DFT results

gas-phase dissociative ionization e⁻ + Ti(NH2)(NMe2)2 → Ti(NH2)(NMe2) + NMe2⁺ + 2 e⁻ by B2GP-PLYP-D3(BJ)//ωB97X-D3(BJ) (remark: not checked against measurements; a structure keeps a stray imaginary mode; a ground state's spin is unsure; the ion is taken intact, though it has a lower isomer) => 0 K thermochemical limit for the reaction 12.46 eV